Computed values

Calculations on Mn2Co4Zn3 (P-3m1) with DFT-r2SCAN yield an Im ε_inter at ħω = 0.5 eV of 43, an Im ε_inter at ħω = 0.75 eV of 23, an Im ε_inter at ħω = 1 eV of 22, an Im ε_inter at ħω = 1.25 eV of 21, an Im ε_inter at ħω = 1.5 eV of 16 and an Im ε_inter at ħω = 2 eV of 15. With DFT-r2SCAN, we obtain for Sc3AuC (Imma) an Im ε_inter at ħω = 3 eV of 11 and an Im ε_inter at ħω = 5 eV of 10. With DFT-r2SCAN, we obtain for Zr2PtZn (Amm2) an Im ε_inter at ħω = 3 eV of 13 and an Im ε_inter at ħω = 5 eV of 8.9. With DFT-r2SCAN, we obtain for BaMg3 (Cmcm) an Im ε_inter at ħω = 0.5 eV of 74, an Im ε_inter at ħω = 0.75 eV of 56, an Im ε_inter at ħω = 1 eV of 33, an Im ε_inter at ħω = 1.25 eV of 34, an Im ε_inter at ħω = 1.5 eV of 28 and an Im ε_inter at ħω = 2 eV of 16. With DFT-r2SCAN, we obtain for Mg3Zn2 (Immm) an Im ε_inter at ħω = 3 eV of 6.1 and an Im ε_inter at ħω = 5 eV of 1.3. With r2SCAN+rVV10, we obtain for Sr2MgIr (R3m) an Im ε_inter at ħω = 3 eV of 6.7 and an Im ε_inter at ħω = 5 eV of 2.0. With DFT-r2SCAN, we obtain for Zr6PdZn (Pm-3) an Im ε_inter at ħω = 3 eV of 10 and an Im ε_inter at ħω = 5 eV of 7.6. With DFT-r2SCAN, we obtain for SrMgZnIn₂ (I4̄m2) an Im ε_inter at ħω = 3 eV of 15 and an Im ε_inter at ħω = 5 eV of 3.8. With DFT-r2SCAN, we obtain for Ba₃Pt₃Zn (Cmcm) an Im ε_inter at ħω = 0.5 eV of 64, an Im ε_inter at ħω = 0.75 eV of 35, an Im ε_inter at ħω = 1 eV of 19, an Im ε_inter at ħω = 1.25 eV of 17, an Im ε_inter at ħω = 1.5 eV of 13 and an Im ε_inter at ħω = 2 eV of 11. Calculations on TlCu₆O₈Br (Fm3̄m) with DFT-r2SCAN yield an Im ε_inter at ħω = 0.5 eV of 17, an Im ε_inter at ħω = 0.75 eV of 7.9, an Im ε_inter at ħω = 1 eV of 5.2, an Im ε_inter at ħω = 1.25 eV of 4.0, an Im ε_inter at ħω = 1.5 eV of 7.5 and an Im ε_inter at ħω = 2 eV of 6.3. Calculations on La₂Ni₄RhGe₃ (P4̄m2) with DFT-r2SCAN yield an Im ε_inter at ħω = 0.5 eV of 70, an Im ε_inter at ħω = 0.75 eV of 34, an Im ε_inter at ħω = 1 eV of 26, an Im ε_inter at ħω = 1.25 eV of 23, an Im ε_inter at ħω = 1.5 eV of 23 and an Im ε_inter at ħω = 2 eV of 15. With DFT-r2SCAN, we obtain for CaNiPdAs₂ (I4̄m2) an Im ε_inter at ħω = 3 eV of 8.9 and an Im ε_inter at ħω = 5 eV of 6.1. With DFT-r2SCAN, we obtain for Ca₃Ni₄Si₄ (Immm) an Im ε_inter at ħω = 0.5 eV of 82, an Im ε_inter at ħω = 0.75 eV of 40, an Im ε_inter at ħω = 1 eV of 30, an Im ε_inter at ħω = 1.25 eV of 25, an Im ε_inter at ħω = 1.5 eV of 15 and an Im ε_inter at ħω = 2 eV of 11. With DFT-r2SCAN, we obtain for Sr₃Zn₈ (Immm) an Im ε_inter at ħω = 0.5 eV of 83, an Im ε_inter at ħω = 0.75 eV of 48, an Im ε_inter at ħω = 1 eV of 33, an Im ε_inter at ħω = 1.25 eV of 25, an Im ε_inter at ħω = 1.5 eV of 21 and an Im ε_inter at ħω = 2 eV of 9.0. With DFT-r2SCAN, we obtain for Mn₂Cu₄InSn (R3̄m) an Im ε_inter at ħω = 0.5 eV of 22, an Im ε_inter at ħω = 0.75 eV of 15, an Im ε_inter at ħω = 1 eV of 9.3, an Im ε_inter at ħω = 1.25 eV of 7.4, an Im ε_inter at ħω = 1.5 eV of 15 and an Im ε_inter at ħω = 2 eV of 14. Calculations on Sr2CoScO6 (C2/m) with r2SCAN+U yield an Im ε_inter at ħω = 0.5 eV of 3.3, an Im ε_inter at ħω = 0.75 eV of 2.1, an Im ε_inter at ħω = 1 eV of 3.4, an Im ε_inter at ħω = 1.25 eV of 4.2, an Im ε_inter at ħω = 1.5 eV of 3.8 and an Im ε_inter at ħω = 2 eV of 5.4. With DFT-r2SCAN, we obtain for WMo3 (Fm-3m) an Im ε_inter at ħω = 0.5 eV of 42, an Im ε_inter at ħω = 0.75 eV of 27, an Im ε_inter at ħω = 1 eV of 24, an Im ε_inter at ħω = 1.25 eV of 20, an Im ε_inter at ħω = 1.5 eV of 22 and an Im ε_inter at ħω = 2 eV of 27. With DFT-r2SCAN, we obtain for Pd3Au4Zn4 (Immm) an Im ε_inter at ħω = 3 eV of 7.2 and an Im ε_inter at ħω = 5 eV of 5.5. With DFT-r2SCAN, we obtain for TaVAl2 (P4/mmm) an Im ε_inter at ħω = 3 eV of 14 and an Im ε_inter at ħω = 5 eV of 9.0. With DFT-r2SCAN, we obtain for Y₃Mg₃Pd₂Zn (P6̄2m) an Im ε_inter at ħω = 3 eV of 9.2 and an Im ε_inter at ħω = 5 eV of 5.4. Calculations on Sc₈SiTe₄Se₃ (R3̄m) with DFT-r2SCAN yield an Im ε_inter at ħω = 3 eV of 5.6 and an Im ε_inter at ħω = 5 eV of 8.1. With DFT-r2SCAN, we obtain for Ba₃Pd₄In₂ (C2/m) an Im ε_inter at ħω = 0.5 eV of 63, an Im ε_inter at ħω = 0.75 eV of 42, an Im ε_inter at ħω = 1 eV of 30, an Im ε_inter at ħω = 1.25 eV of 20, an Im ε_inter at ħω = 1.5 eV of 15 and an Im ε_inter at ħω = 2 eV of 12. Calculations on Th₂CuC₂ (I4/mmm) with DFT-r2SCAN yield an Im ε_inter at ħω = 0.5 eV of 11, an Im ε_inter at ħω = 0.75 eV of 7.8, an Im ε_inter at ħω = 1 eV of 7.1, an Im ε_inter at ħω = 1.25 eV of 10, an Im ε_inter at ħω = 1.5 eV of 15 and an Im ε_inter at ħω = 2 eV of 11. Calculations on Ca₂Pt₄Ga₃As (P4̄m2) with DFT-r2SCAN yield an Im ε_inter at ħω = 0.5 eV of 55, an Im ε_inter at ħω = 0.75 eV of 63, an Im ε_inter at ħω = 1 eV of 53, an Im ε_inter at ħω = 1.25 eV of 46, an Im ε_inter at ħω = 1.5 eV of 36 and an Im ε_inter at ħω = 2 eV of 17.